Calculated properties

Cr4TiTe8 in No. 164; r²SCAN+rVV10 (remark: metallic, and in good metals electrons carry most of the heat); K/μ: 1.52; longitudinal sound velocity vL: 3.82 km/s; speed of sound (transverse waves): 2.26 km/s; average sound speed v_avg: 2.51 km/s; Debye characteristic temperature: 254 K; κL,min: 0.54 W/(m K)
Ca6N3H2Br in No. 164; r2SCAN meta-GGA; K/μ: 1.40; longitudinal sound velocity vL: 6.18 km/s; speed of sound (transverse waves): 3.74 km/s; average sound speed v_avg: 4.14 km/s; Debye characteristic temperature: 475 K; κL,min: 1.1 W/(m K)
La2Pd2Au3 in No. 12; r2SCAN meta-GGA (remark: metallic, and in good metals electrons carry most of the heat); K/μ: 3.87; longitudinal sound velocity vL: 3.39 km/s; speed of sound (transverse waves): 1.49 km/s; average sound speed v_avg: 1.68 km/s; Debye characteristic temperature: 179 K; κL,min: 0.46 W/(m K)
LaMg2Au2Sn2 in No. 166; r2SCAN meta-GGA (remark: metallic, and in good metals electrons carry most of the heat); K/μ: 2.70; longitudinal sound velocity vL: 3.60 km/s; speed of sound (transverse waves): 1.79 km/s; average sound speed v_avg: 2.01 km/s; Debye characteristic temperature: 211 K; κL,min: 0.50 W/(m K)
Cu2ZnZrS4 in No. 121; r2SCAN meta-GGA; K/μ: 4.32; longitudinal sound velocity vL: 4.92 km/s; speed of sound (transverse waves): 2.07 km/s; average sound speed v_avg: 2.34 km/s; Debye characteristic temperature: 257 K; κL,min: 0.69 W/(m K)
Ba5Cd2Sb4O2 in No. 12; r²SCAN+rVV10; K/μ: 1.80; longitudinal sound velocity vL: 3.53 km/s; speed of sound (transverse waves): 2.00 km/s; average sound speed v_avg: 2.22 km/s; Debye characteristic temperature: 214 K; κL,min: 0.44 W/(m K)
Sc2MgIn3 in No. 65; r2SCAN meta-GGA (remark: metallic, and in good metals electrons carry most of the heat); K/μ: 1.72; longitudinal sound velocity vL: 4.52 km/s; speed of sound (transverse waves): 2.59 km/s; average sound speed v_avg: 2.88 km/s; Debye characteristic temperature: 305 K; κL,min: 0.68 W/(m K)
Sc2NiPt in No. 225; r2SCAN meta-GGA (remark: metallic, and in good metals electrons carry most of the heat); K/μ: 2.94; longitudinal sound velocity vL: 4.79 km/s; speed of sound (transverse waves): 2.32 km/s; average sound speed v_avg: 2.61 km/s; Debye characteristic temperature: 303 K; κL,min: 0.80 W/(m K)